Computed values

When a Ga atom (bonded to 4 O; 2.90 Å from the defect) at interstitial H (charge +1; as a hydroxyl; nearest metals Ga at 2.4 Å, Zn at 2.5 Å, Zn at 2.6 Å, Zn at 2.8 Å and Ga at 2.9 Å) in non-crystalline In–Ga–Zn oxide with [In]:[Ga]:[Zn] = 1:1:2 is calculated with r²SCAN (remark: not checked against measurements; a learned potential made the glass; without the cell's charged background, about 0.2 eV higher per unit of positive charge; with the core hole its sign may differ), the initial-state gallium 1s core-electron binding energy minus its mean value in the film without defects is 0.33 eV and the change in the atom's initial-state Ga 1s binding energy on introducing the defect is -0.04 eV.
We ran PBEsol on HSE06 geometries on the model's 11 O atoms bonded to two Al and one Zr in the amorphous Al2O3 in a stack of amorphous ZrO2/amorphous Al2O3 heterostructure (remark: atoms' shifts narrowly missed their lab check; one small model of the interface; includes this model's interface dipole) and found that its mean initial-state ΔBE(O 1s) relative to the a-ZrO2 interior average is -0.01 eV, its lowest initial-state contribution to the oxygen 1s chemical shift from the mean peak position inside the amorphous ZrO2 is -0.41 eV and its maximum O 1s binding-energy shift in the initial-state approximation, referenced to the mean in the amorphous ZrO2 interior is 0.29 eV.
When N incorporated on the C sublattice adjacent to a C vacancy in zinc-blende SiC (3C polytype, charge 0, spin 1/2, about Cs symmetry, nucleus: Si with 3 C at 1.87 to 1.92 Å and 1 Si at 2.64 Å, with the most spin, mean of 2 alike) is calculated with r2SCAN on HSE06 geometries (remark: the isotropic part lacks core polarization), the isotropic part of the ²⁹Si hyperfine tensor is -234 MHz and the anisotropic ²⁹Si hyperfine constant b (A∥ = a + 2b) is -28.4 MHz.
When a single Li atom inserted into an organosilicate glass network (SiCOH) with a 2:3 ratio of methyl groups to Si atoms (q = +1, E_F = E_g/2 above the VBM, average of the lowest-energy sites of all cells) is calculated with HSE06 on r2SCAN geometries (remark: not checked against measurements; the glass is a bond-switching model), the solution energy relative to a free lithium atom is -3.28 eV.
We ran RPBE//rev-vdW-DF2 on SiHI* on Si-terminated NbSi2(10-12) (remark: the same calculation in rev-vdW-DF2 missed its lab check) and found that its ΔE_f (vs. SiH4(g), HI(g), H2(g)) is -1.08 eV.
We ran B2GP-PLYP-D3(BJ)//ωB97X-D3(BJ) on gaseous VO(OMe)⁻ (quartet, anion of: methoxooxovanadium) (remark: the doublet is spin-contaminated, so the true gap may differ much) and found that its ΔE_el(quartet → doublet) is 0.42 eV.
When hexagonal SrAu5 [P6/mmm, No. 191] (r2SCAN-optimized geometry) is calculated with LAK, the areal ballistic conductance for transport normal to the (0001) plane is 0.738 ×10¹⁵ S/m², the areal ballistic conductance for transport normal to the (10-10) plane is 0.491 ×10¹⁵ S/m², the areal ballistic conductance for transport normal to the (11-20) plane is 0.508 ×10¹⁵ S/m² and the areal ballistic conductance for transport normal to the (10-11) plane is 0.679 ×10¹⁵ S/m².
We ran LAK on r2SCAN geometries on a Ga atom (bonded to 4 O at 1.83 to 1.85 Å) in non-crystalline In–Ga–Zn oxide with [In]:[Ga]:[Zn] = 2:3:1 (pristine, quenched model 2) (remark: such values missed their lab check; a learned potential made the glass) and found that its ⁷¹Ga quadrupole coupling constant (C_Q) is -7.3 MHz.